When C1 Ga1 Hf1 W1 (P-3m1) is calculated with HSE06 (remark: doubtful: it includes the strain energy of another functional's geometry), the E_f is -0.39 eV atom⁻¹.
We ran LDA on Pb4 Se2 Sn1 Te3 (R3m) (remark: doubtful: it includes the strain energy of another functional's geometry) and found that its E_f is -0.41 eV atom⁻¹.
We ran r2SCAN+D4 on Ga2STe2 (Cc) (remark: doubtful: it includes the strain energy of another functional's geometry) and found that its E_f is -0.53 eV atom⁻¹.
We ran MACE-MPA-0 (machine-learned potential) on In2Ge2S7 (Fd-3m) and found that its E_f is -0.14 eV atom⁻¹.
We ran PET-OMAD-S (machine-learned potential) on Lu3 Mg1 N1 (Pm-3m) and found that its E_f is -0.75 eV atom⁻¹.
When Li3 S3 Se1 V1 (R3m) is calculated with MACE-MPA-0 (machine-learned potential), the E_f is -1.09 eV atom⁻¹.
We ran SevenNet-0 (machine-learned potential) on Al3 Mo1 Ru4 (P4/mmm) and found that its E_f is -0.61 eV atom⁻¹.
We ran r²SCAN on K2Na2GeO4 (C2/m) and found that its E_f is -1.48 eV atom⁻¹.
When Al2 Nb1 Ni1 (Pmmn) is calculated with N12, the E_f is -0.38 eV atom⁻¹.
When Ir1 Rh1 Si2 Zn4 (P-6m2) is calculated with PET-OMAD-S (machine-learned potential), the E_f is -0.43 eV atom⁻¹.
We ran r2SCAN+D3(BJ) on Ga1 Ge1 K1 (P63/mmc) and found that its E_f is -0.28 eV atom⁻¹.
When K3 Rb3 S2 Se3 Te1 (R3) is calculated with PET-OMat-S (machine-learned potential), the E_f is -0.91 eV atom⁻¹.
We ran GGA-PBEsol on MgB2C2 (Pnnm) and found that its E_f is -0.15 eV atom⁻¹.
We ran r2SCAN+rVV10 on Cs2 Hg3 S8 Zr2 (P-1) and found that its E_f is -1.15 eV atom⁻¹.
We ran PET-OMat-S (machine-learned potential) on C2 Hf1 Mo2 N1 (P3m1) and found that its E_f is -0.50 eV atom⁻¹.
When Hg8S6TeSe (Pm) is calculated with vdW-DF3-opt1, the E_f is -0.17 eV atom⁻¹.